DFT results

With r2SCAN, we obtain for Cs2RbGaF6 (R-3) (remark: doubtful) a formation enthalpy of -3.07 eV atom⁻¹.

Calculations on Se5 Te1 Zr3 (No. 157) with r2SCAN+D3(BJ) yield a formation enthalpy of -1.49 eV atom⁻¹.

Calculations on Al3 In2 N2 Sb3 (No. 160) with HSE06 yield a formation enthalpy of 0.12 eV atom⁻¹.

With r2SCAN, we obtain for Nb1 Ti1 Zn1 (No. 44) a formation enthalpy of -0.08 eV atom⁻¹.

With HSE06, we obtain for Co1 Cu1 Ni1 (No. 44) (remark: doubtful: it relaxed to a cell whose proportions differ from the given one's by over 8%) a formation enthalpy of -0.03 eV atom⁻¹.

Calculations on P2 Y1 Zr1 (No. 166) with rMS-RPBEl yield a formation enthalpy of -1.54 eV atom⁻¹.

With LDA, we obtain for In1 Ru3 Zr2 (No. 123) (remark: doubtful: it includes the strain energy of another functional's geometry) a formation enthalpy of -0.45 eV atom⁻¹.

Calculations on Mo2 Ru1 (No. 164) with AM05 (remark: doubtful: it includes the strain energy of another functional's geometry) yield a formation enthalpy of 0.20 eV atom⁻¹.

Calculations on ZrCdNAs (R-3m) with PBEsol yield a formation enthalpy of -0.75 eV atom⁻¹.

With r2SCAN, we obtain for RuPt5 (Cmmm) a formation enthalpy of 0.02 eV atom⁻¹.

With LDA, we obtain for Al1 Au1 Ni2 (No. 123) a formation enthalpy of -0.44 eV atom⁻¹.

Calculations on Hf3 N3 Nb1 (No. 160) with SevenNet-0 (machine-learned potential) yield a formation enthalpy of -1.32 eV atom⁻¹.

Calculations on Z-phase TaCrN (No. 129) with r2SCAN yield a formation enthalpy of -0.81 eV atom⁻¹.

Calculations on ordered Sn0.5Ge0.5Pb2 (No. 156) with vdW-DF3-opt2 yield a formation enthalpy of 0.25 eV atom⁻¹.

Calculations on Cd1 Ga4 Sb4 Te1 (No. 160) with BLYP+D3 (remark: doubtful: it includes the strain energy of another functional's geometry) yield a formation enthalpy of -0.28 eV atom⁻¹.

With r2SCAN+SOC, we obtain for In4 La3 S12 Y1 (No. 6) a formation enthalpy of -1.63 eV atom⁻¹.

With PBEsol, we obtain for MgCrBr6 (R-3) a formation enthalpy of -0.99 eV atom⁻¹.

Calculations on Al4 As4 In1 Sb1 (No. 160) with PBEsol yield a formation enthalpy of -0.30 eV atom⁻¹.

Calculations on Bi1 Ca2 Rb2 Sb1 (No. 99) with SevenNet-0 (machine-learned potential) (remark: doubtful: it relaxed to a cell whose proportions differ from the given one's by over 8%) yield a formation enthalpy of -0.73 eV atom⁻¹.

Calculations on Bi1 K3 Se4 (No. 65) with LDA yield a formation enthalpy of -0.77 eV atom⁻¹.

With r2SCAN, we obtain for Br5 Cd1 Cl1 Rb1 Y1 (No. 1) a formation enthalpy of -1.94 eV atom⁻¹.

With PBEsol, we obtain for TaSi5C6 (P3m1) a formation enthalpy of -0.11 eV atom⁻¹.

Calculations on Cu3 S2 (No. 155) with r2SCAN yield a formation enthalpy of -0.23 eV atom⁻¹.

With PBEsol, we obtain for Be2 S1 Te3 Zn2 (No. 6) a formation enthalpy of -0.46 eV atom⁻¹.